a mean-field microkinetic model on RPBE//rev-vdW-DF2 (worse than guessing on published processes) predicts that thermal ALD of TiSi2 on Si-terminated C49-TiSi2(021) (axes a < c < b) from Ti(CH3)Cl3, then Si2Cl6, then H2 (doses: 10 Pa for 2 s then 100 Pa for 10 s then 100 Pa for 10 s, with 5 s purges) (remark: this model missed its lab check; the model has no sink for the precursor's carbon, so any that stays limits growth; no growth of TiSi2; that may be false, as this functional puts deposition too far uphill) has a net per-cycle Si growth at 400 °C of 0.00 atoms/nm² and a net per-cycle Ti growth at 400 °C of 0.00 atoms/nm².